Computed values

Q: What does r²SCAN with semicore states give for a Ga atom (bonded to 5 O at 1.92 to 1.98 Å) in amorphous phase of InGaZnO4 (270 K/ps quench) (sample 7, generated by quenching, no defect introduced) (remark: such values missed their lab check; a learned potential made the glass)?
A: The ⁷¹Ga quadrupolar coupling constant C_Q is 14.5 MHz.